| formula | case | theory | remark | result |
|---|---|---|---|---|
| oxygen vacancy (V_O) in amorphous indium zinc oxide with In:Zn = 1:3 | S4 (153-atom structural model) | HISS | a learned potential made the glass; not checked against measurements | long-range migration barrier from the lowest-energy site, charge state +2 1.21 eV |
| hydrogen interstitial (H_i) in amorphous Ga2O3 | average of all samples | HISS | a learned potential made the glass; the activation energy is too high, to judge by measurements | long-range migration barrier from the lowest-energy site, charge state +1 1.53 eV |
| interstitial H in amorphous Ga-Zn oxide (Ga:Zn = 2:1) | 168-atom sample no. 1 | HISS | a learned potential made the glass; the activation energy is too high, to judge by measurements; the highest saddle's energy is only estimated | long-range migration barrier from the lowest-energy site, charge state +1 1.73 eV |
| oxygen vacancy (V_O) in amorphous indium zinc oxide with In:Zn = 1:2 | S1 (156-atom structural model) | hybrid DFT (HSE06) | a learned potential made the glass; not checked against measurements | long-range migration barrier from the lowest-energy site, charge state +2 1.29 eV |
| oxygen vacancy in amorphous In–Ga–Zn–O (In:Ga:Zn = 1:3:2) | S4 (168-atom structural model) | DD-PBE0 | a learned potential made the glass; not checked against measurements; corrected for the glass's own relaxation | long-range migration barrier from the lowest-energy site, charge state +2 1.67 eV |
| oxygen vacancy (V_O) in amorphous indium zinc oxide with In:Zn = 1:1 | S3 (162-atom structural model) | DFT (r2SCAN) | a learned potential made the glass; not checked against measurements | long-range migration barrier from the lowest-energy site, charge state +2 0.79 eV |
| an O vacancy in amorphous In-Ga-Zn oxide (In:Ga:Zn = 5:1:6) | 162-atom sample no. 4 | hybrid DFT (HSE06) | a learned potential made the glass; not checked against measurements | long-range migration barrier from the lowest-energy site, charge state +2 1.27 eV |
| H_i defect in amorphous In-Ga oxide, cation ratio In:Ga = 1:2 | average of all samples | DFT (r2SCAN) | a learned potential made the glass; the activation energy is too high, to judge by measurements | long-range migration barrier from the lowest-energy site, charge state +1 1.37 eV |
| hydrogen interstitial (H_i) in amorphous In2O3 | average of all samples | hybrid DFT (HSE06) | a learned potential made the glass; the activation energy is too high, to judge by measurements | long-range migration barrier from the lowest-energy site, charge state +1 1.35 eV |
| interstitial H in amorphous In-Ga-Zn oxide (In:Ga:Zn = 1:2:1) | 171-atom sample no. 5 | HSE06 (relaxed in HSE06) | a learned potential made the glass; the activation energy is too high, to judge by measurements; the highest saddle's energy is only estimated | long-range migration barrier from the lowest-energy site, charge state +1 1.16 eV |
| oxygen vacancy in amorphous In–Ga–Zn–O (In:Ga:Zn = 3:1:1) | S7 (168-atom structural model) | DD-PBE0 | a learned potential made the glass; not checked against measurements; the highest saddle's energy is only estimated; corrected for the glass's own relaxation | long-range migration barrier from the lowest-energy site, charge state +2 0.86 eV |
| H_i defect in amorphous Ga-Zn oxide, cation ratio Ga:Zn = 1:5 | S7 (150-atom structural model) | DFT (r2SCAN) | a learned potential made the glass; the activation energy is too high, to judge by measurements | long-range migration barrier from the lowest-energy site, charge state +1 1.36 eV |
| an O vacancy in amorphous InGaZnO4 of low density (4.75 g/cm³) | 168-atom sample no. 2 | HISS | a learned potential made the glass; not checked against measurements | long-range migration barrier from the lowest-energy site, charge state +2 2.12 eV |
| oxygen vacancy in amorphous In–Ga–Zn–O (In:Ga:Zn = 2:1:3) | S4 (162-atom structural model) | HISS | a learned potential made the glass; not checked against measurements; corrected for the glass's own relaxation | long-range migration barrier from the lowest-energy site, charge state +2 1.94 eV |
| an O vacancy in amorphous In-Ga oxide (In:Ga = 1:1) | 180-atom sample no. 3 | HISS | a learned potential made the glass; not checked against measurements; the highest saddle's energy is only estimated; corrected for the glass's own relaxation | long-range migration barrier from the lowest-energy site, charge state +2 1.83 eV |
| an O vacancy in amorphous Ga-Zn oxide (Ga:Zn = 1:1) | 162-atom sample no. 2 | HSE06 (relaxed in HSE06) | a learned potential made the glass; not checked against measurements; corrected for the glass's own relaxation | long-range migration barrier from the lowest-energy site, charge state +2 1.82 eV |